Computed values

| crystal | space group | case | functional | remark | result | expt. |
|---|---|---|---|---|---|---|
| Fe5AsN4 | P-3m1 | - | r2SCAN+rVV10 | - | largest local moment 2.99 μ_B; spontaneous magnetization 0.00 T; absolute spin polarisation at the Fermi level 0.00 %; FM stabilisation energy against the most favourable competing order -151 meV per magnetic atom | - |
| Mg5MnV2O8 | I212121 | - | r2SCAN+U | - | bulk elastic modulus 170 GPa | - |
| Th9CeLa5 | P3m1 | - | r2SCAN+rVV10 | - | largest local moment 0.75 μ_B; spontaneous magnetization 0.00 T; absolute spin polarisation at the Fermi level 0.00 %; FM stabilisation energy against the most favourable competing order -25 meV per magnetic atom | - |
| NiY2SrO5 | P2_12_12_1 | - | r2SCAN+U | - | largest local moment 1.63 μ_B; spontaneous magnetization 0.00 T; FM stabilisation energy against the most favourable competing order -13 meV per magnetic atom | - |
| Pt2TeO6 | P31m | - | r2SCAN | - | total magnetic moment per atom 0.0 Bohr magnetons per atom | - |
| orpiment (As2S3) | P21/c | - | HSE06 | - | calculated direct band gap 2.94 eV | As2S3 (phase not stated): smallest direct gap 2.9 eV (single crystal, 10 K, strong direct-transition edge, optical absorption) |
| rhombohedral mercury titanate | R3c | - | r2SCANh | - | total magnetic moment per atom 0.0 Bohr magnetons per atom | - |
| Fe3MnB4 | Pm | double counting: fixed, bands: r2scan, kelvin: 600 | r2SCAN+DMFT at 600 K with a fixed double counting | - | DMFT magnetic-ion character of the band-edge states (lesser of the two edge values, 0 if there is no gap or a broad band defines it) 0.00 % | - |
| MnCs2Cl6 | Fm-3m | - | r2SCAN+U+rVV10 | - | shear modulus of elasticity 8 GPa; modulus of elasticity in tension 21 GPa | - |
| MnNiMgO4 | Pmma | - | r2SCAN+U | - | volume 10 A^3/atom | - |
| NiAs-type manganese antimonide | - | (11-24) surface plane | r2SCAN | - | surface energy γ 0.7 J/m² | - |
| AlPtLa | P-6m2 | - | r2SCAN | - | bulk elastic modulus 89 GPa | - |
| BiZn2Au | P2_1/m | - | r2SCAN+rVV10 | - | crystallographic density Dx 11.06 g/cm³; E_compound − E_competing phases 27 meV/atom; E_coh per atom 2.55 eV/atom; total DOS at the Fermi energy 0.24 per eV per atom | - |
| Fe3Ag4KF14 | R-3m | - | r2SCAN | the magnetic order is undecided | largest local moment 3.94 μ_B; spontaneous magnetization 0.18 T; FM stabilisation energy against the most favourable competing order -73.1 meV per magnetic atom | - |
| AlScPdTe5 | P3m1 | without spin polarization | r2SCAN+rVV10 | - | crystallographic density Dx 5.87 g/cm³; E_coh per atom 3.83 eV/atom; total DOS at the Fermi energy 0.271 per eV per atom | - |
| Zn3CaS4 | Cmc2_1 | without spin polarization | r2SCAN | - | volume 21 A^3/atom | - |
| CoSr4N3 | P2/m | - | r2SCAN | - | crystallographic density Dx 4.02 g/cm³; E_compound − E_competing phases 41 meV/atom; E_coh per atom 3.93 eV/atom; total DOS at the Fermi energy 0.25 per eV per atom | - |
| W2S5 | P1 | - | r2SCAN+rVV10 | - | calculated electronic band gap 1.2 eV | - |
| IrLuO4 | Cmmm | - | r2SCAN | - | crystallographic density Dx 9.66 g/cm³; E_compound − E_competing phases 42 meV/atom; E_coh per atom 5.86 eV/atom | - |
| Nb4O5 | P4_2/nmc | (201) surface plane | r2SCAN | - | surface energy γ 1.5 J/m² | - |
| AgGeAsO6 | P312 | - | r2SCAN | - | bulk elastic modulus 160 GPa | - |
| Cr2Se2IBr | Imm2 | - | r2SCAN+rVV10 | - | shear modulus of elasticity 20 GPa; modulus of elasticity in tension 51 GPa | - |
| La2WO7 | P2_1 | - | r2SCAN+rVV10 | - | volume 13 A^3/atom | - |
| Ca2PdWO6 | P21/c | - | r2SCAN | - | bulk elastic modulus 148 GPa | - |
| Ti2Si5 | Pmmn | - | PET-MAD, harmonic, on a structure that the potential relaxed and DFT didn't | - | minimum optical mode frequency at Γ from a machine-learning force field (MLFF, imaginary modes negative) 39 1/cm; highest Γ-point phonon frequency without LO-TO splitting (machine-learning potential) 455 1/cm; lowest cell-doubling zone-boundary phonon frequency (MLIP, imaginary modes shown as negative) -15 1/cm; largest imaginary phonon frequency from a machine-learning potential (given as negative, 0 if none) -15 1/cm; highest phonon wavenumber calculated with a machine-learning force field 460 1/cm | - |
| Fe2ZrSi2 | I4/mmm | - | PBEsol | - | shear modulus of elasticity 95 GPa; modulus of elasticity in tension 246 GPa | - |
| nickel(II) sulfate | Pnma | - | r2SCAN+U | - | bulk elastic modulus 92 GPa | - |
| Yb2La2Te5 | Pnma | - | r2SCAN+rVV10 | - | volume 32 A^3/atom | - |
| TaCoZn3N4 | Cmm2 | - | r2SCAN | - | volume 13 A^3/atom | - |
| zirconium(IV) nitride | Cmcm | - | HSE06 | - | calculated electronic band gap 0.7 eV | Zr3N4 (cubic (c-Zr3N4), I-43d): band gap 1.6 eV |
| V2TiC3 | C2/m | - | PBEsol+DMFT at 600 K with a fixed double counting | - | DMFT magnetic-ion character of the band-edge states (lesser of the two edge values, 0 if there is no gap or a broad band defines it) 0.00 % | - |
| Ir2HfBa4O12 | R-3m | - | r2SCAN | - | shear modulus of elasticity 64 GPa; modulus of elasticity in tension 162 GPa | - |